First-principles data

PBE0-D3(BJ) predicts that the gas-phase reaction GaH3(NH2Me) → GaH3 + MeNH2 has a Ga-N distance to the leaving ligand in the reactant of 2.131 Å, a total Wiberg-Mayer bond order to the leaving ligand of 0.45, a relaxed force constant of the bond that breaks of 93 N/m, a Bader charge on the leaving ligand in the reactant of 0.12 e and an electronic dissociation energy to unrelaxed fragments of 124 kJ/mol.
PBE0-D3(BJ) gives the gas-phase reaction GaCl2(NHEt) → GaCl2 + NHEt a Ga-N distance to the leaving ligand in the reactant of 1.782 Å, a total Wiberg-Mayer bond order to the leaving ligand of 1.02, a relaxed force constant of the bond that breaks of 403 N/m, a Bader charge on the leaving ligand in the reactant of -0.47 e and an electronic dissociation energy to unrelaxed fragments of 344 kJ/mol.